Computed values

Crystal; Case; Theory; net electric dipole at a pair distance of 1.5 Å [D]; net electric dipole at a pair distance of 1.6 Å [D]; net electric dipole at a pair distance of 1.8 Å [D]; net electric dipole at a pair distance of 2 Å [D]
isolated B⁰–Sn⁰ atom pair; lowest electronic state found, positive when Sn carries the partial positive charge; scalar-relativistic r2SCAN; 0.95; 0.93; 0.79; 1.06